Crystal & Symmetry & Method & Result \\
\hline
La$_{4}$Cu$_{4}$O$_{4}$Se$_{3}$S & P4mm, no. 99 & HSE & theoretical band gap 2.76 eV \\
Cu$_{2}$ZnGaS$_{4}$ & I$\bar{4}$2m, no. 121 & r²SCAN & abs. cross section per particle volume (small sphere in water, 400–700 nm) 2.4 μm²/μm³; abs. cross section per particle volume (small sphere in water, 700–1350 nm) 20 μm²/μm³ \\